Computed values

Stillinger-Weber (force field) predicts that Zn3Cd2S3Se2 [Imm2] has a lowest optical phonon frequency at Γ (imaginary shown as negative) of 54.68 1/cm.
DFT (LDA) predicts that a sheet of PbCN2 [Pnma] (1 layer) has a valence band maximum below the vacuum level of 4.51 eV.
DFT-HSE06 predicts that an iridium dopant on a vanadium site in scheelite-type VYO4 (12.5% Ir) has a calculated width of the largest electronic gap close to EF of 2.702 eV and a calculated ε(lowest unoccupied) − ε(highest occupied) of 2.702 eV. As measured, undoped VYO4 (I41/amd) has a band gap of 3.5 eV (host of activated phosphor).
DFT-PBEsol gives the KBr3 (001) surface [P-1] (14.0 Å film) an electron affinity (EA) of 4.24 eV.